First-principles data

## GaBAs2 in P-4m2, #115, biaxially strained by -2% in the (001) plane
DFT (PBE) results
energy relative to the unstrained structure: 8.262 meV per atom
mean in-plane normal stress in the tension-positive convention: -3.677 GPa

## zinc-blende ZnS in F-43m, -0.5% uniaxial strain along [111]
PET-MAD-S 1.6 (machine-learned potential) results
energy relative to the unstrained structure: 0.189 meV per atom
uniaxial stress σ (positive in tension): -0.604 GPa

## alpha-quartz SiO2, biaxially strained by -0.5% in the (0001) plane
PET-OMat-S+D3(BJ) (machine-learned potential) results
energy relative to the unstrained structure: 0.179 meV per atom
mean in-plane normal stress in the tension-positive convention: -0.461 GPa

## cubic perovskite CsCdF3 in Pm-3m, #221, biaxially strained by +1% in the (001) plane
r2SCAN meta-GGA results
energy relative to the unstrained structure: 1.089 meV per atom
mean in-plane normal stress in the tension-positive convention: 1.278 GPa

## beta-Sn, biaxially strained by +2% in the (001) plane
GFN1-xTB (tight binding) results
energy relative to the unstrained structure: 13.75 meV per atom
mean in-plane normal stress in the tension-positive convention: 4.790 GPa

## Rb2PtC2 in P-3m1, #164, biaxially strained by +3% in the (0001) plane
PET-OMat-S (machine-learned potential) results
energy relative to the unstrained structure: 7.832 meV per atom
mean in-plane normal stress in the tension-positive convention: 1.440 GPa

## zinc-blende Si0.5Ge0.5, biaxially strained by -2.4% in the (001) plane
GFN1-xTB (tight binding) results
energy relative to the unstrained structure: 10.23 meV per atom
mean in-plane normal stress in the tension-positive convention: -3.032 GPa

## fcc Pt, uniaxial [110] strain of -2.4%, laterally clamped
PET-OMat-S (machine-learned potential) results
energy relative to the unstrained structure: 10.04 meV per atom
uniaxial stress σ (positive in tension): -8.480 GPa

## ordered Ga0.5Al0.5P in P-4m2, #115, biaxially strained by -1% in the (001) plane
GFN1-xTB (tight binding) results
energy relative to the unstrained structure: 1.450 meV per atom
mean in-plane normal stress in the tension-positive convention: -1.079 GPa

## wurtzite InN in P6_3mc, #186, biaxially strained by +3.6% in the (0001) plane
GFN1-xTB (tight binding) results
energy relative to the unstrained structure: 17.77 meV per atom
mean in-plane normal stress in the tension-positive convention: 4.370 GPa

## wurtzite GaN, biaxially strained by -1.6% in the (11-20) plane
PBE+D3 results
energy relative to the unstrained structure: 7.085 meV per atom
mean in-plane normal stress in the tension-positive convention: -6.061 GPa

## sphalerite-type CdTe, biaxially strained by +3% in the (001) plane, cell otherwise fixed
DFT (PBE) results
energy relative to the unstrained structure: 14.47 meV per atom
mean in-plane normal stress in the tension-positive convention: 1.985 GPa